{"compound": "NaPt₂S₃", "space_group": "R-3m", "method": "vdW-DF2", "bulk modulus [GPa]": 40}
{"compound": "BaVSbO6", "space_group": "P312", "method": "DFT (PBEsol)", "bulk modulus [GPa]": 94}